Calculated properties

| compound | symmetry | case | functional | result |
|---|---|---|---|---|
| RhK$_2$CsO$_2$ | No. 139 | - | DFT (PBEsol) | maximum spin magnetic moment on a single atom 1.086 μ_B |
| Sc$_3$GeS$_2$ | No. 164 | tantalum-on-scandium substitution (Ta$_{Sc}$) (next to 6 S), 3.7% Ta-doped | r²SCAN+SOC | electronic DOS in a window of about ±0.4 eV centered on the Fermi energy 0.383 states/eV per atom |